DFT results

Crystal & Space group & System & Method & Result \\
\hline
alpha-cristobalite silica & - & $\mathrm{Fe_{Si}}$, 12.5% Fe & PBEsol+SOC & net spin magnetic moment per cell 3.998 μB; max. atomic spin moment m$_s$ 3.048 μB; max. abs. orbital moment on a single atom 0.008 μB \\
EuNbO$_4$ (europium orthoniobate) & C2/c & $\mathrm{Hf_{Eu}}$, 1 in 4 & PBEsol & density of states N(E) averaged over approximately E$_F$ ± 0.4 eV 0.871 states/eV per atom; spin polarization near E$_F$ 100 %; net spin magnetic moment per cell 19 μB; max. atomic spin moment m$_s$ 6.248 μB \\
MgPd$_2$Cu & P4/mmm & - & r²SCAN & density of states N(E) averaged over approximately E$_F$ ± 0.4 eV 0.260 states/eV per atom \\
Sc$_2$RuCo & P4/mmm & $\mathrm{Pd_{Co}}$, 1 in 8 & r²SCAN & ΔE$_{sub}$ -1.6 eV \\
Zr6FeSb2 & P-62m & Ti substituting for Zr (13-fold site), 8.33% Ti & r2SCAN+SOC & density of states N(E) averaged over approximately E$_F$ ± 0.4 eV 0.905 states/eV per atom \\
LiTl2TiCl6 & R-3 & (10-10) surface, 6.0 Å film & r²SCAN & specific surface energy 0.2 J m⁻² \\
Ta$_2$NbWSi$_8$ & P2/m & $\mathrm{Nb_{Ta}}^{0}$ (site 1 of 2), 24-atom cell & HSE06 & density of states N(E) averaged over approximately E$_F$ ± 0.4 eV 0.215 states/eV per atom \\
Mo$_3$Ir & Pm$\bar{3}$n & $\mathrm{Pd_{Ir}}$, 1 in 8 & r²SCAN & density of states N(E) averaged over approximately E$_F$ ± 0.4 eV 1.045 states/eV per atom \\
Mg$_4$CuIn & C2/c & (100) face, 7.6 Å film & r²SCAN & WF 3.5 eV \\
InGa$_3$N$_4$ & I$\bar{4}$2m & $\mathrm{Ga_{In}}^{0}$, 32-atom cell & r²SCAN & mean outward NN displacement Δr around the defect -0.145 Å; greatest distance moved by any host atom 0.147 Å \\
MnFe$_3$CoNi & P4mm & - & MEAM (force field) & volume per atom 12 Å^3/atom \\
ZrTiS$_2$Se$_2$ & P2/m & - & r2SCAN+D3(BJ) & isotropic shear modulus μ (Hill approximation) 26.44 GPa; E$_{Hill}$ 64.32 GPa; ν (Hill average) 0.216 \\